RbGeCl3 (rubidium germanium chloride) (#11), (100) surface, 5.5 Å film / HSE06@PBE / E_vac − E_CBM: 2.1 eV
Sn (tin) (#206), (110) surface, 5.6 Å film, hydrogen-capped / vdW-DF2 / E_vac − E_CBM: 4.1 eV
Co, (111) film, about 8 Å thick, with Ag for the outermost Co / DFT-PBE / net magnetic moment μ: 0.8 μB/atom
PdCo3(100) surface (#44), 5.1 Å film / DFT-PBE / WF: 4.2 eV
trigonal tellurium, H_i^0 defect, 27-atom cell, from the pure elements / revPBE+D3(BJ) (remark: doubtful: it includes the strain energy of another functional's geometry) / energy of formation: 1.1 eV
ordered InTe0.125Se0.125S0.75 (#8), Va_In^0 defect (site 3 of 6), 32-atom cell, from the pure elements / DFT (LDA) (remark: doubtful: it includes the strain energy of another functional's geometry) / energy of formation: 3.4 eV
AlGaTi (#119), Zn_Al defect (next to 8 Al and 4 Ti), 1 in 8 / DFT-PBE / lattice parameter along the a axis: 3.943 angstrom / unit cell dimension c: 24.38 angstrom / mean distance between the dopant and its 12 nearest neighbours: 2.802 angstrom / ΔV_atom/V_atom: -0.310 %
Sn3PtTe8 (P-3m1), (10-10) surface, 11.1 Å film / DFT-PBEsol / WF: 4.9 eV
ordered In0.4Ga0.6As0.8Sb0.2(11-20) surface (#160), 8.4 Å film / DFT-PBEsol / E_vac − E_CBM: 4.0 eV
ordered Mg0.5Hg0.5S (#160), N_S defect (next to 1 Hg and 3 Mg), under +1.5% of biaxial strain in the (0001) plane ({111} on the underlying cubic axes), 25% N / HSE06@PBE (remark: doubtful: differences from other cells or methods may come from unequal k-meshes, smearings or other settings) / largest on-site spin moment: 0.296 Bohr magnetons
Sn4HfS10 (#164), Sb_S defect (site 3 of 5), 3.33% Sb / PBE+D3(BJ) (remark: doubtful: the moment doesn't fit the electron count, so bands are partly filled on this k-mesh) / calculated energy gap between occupied and unoccupied states: 0.000 eV
ScCl3 (scandium chloride) (#148), under +1.5% of biaxial strain in the (0001) plane / r²SCAN+rVV10 / calculated maximum gap around the Fermi energy: 4.156 eV / calculated energy gap between occupied and unoccupied states: 4.156 eV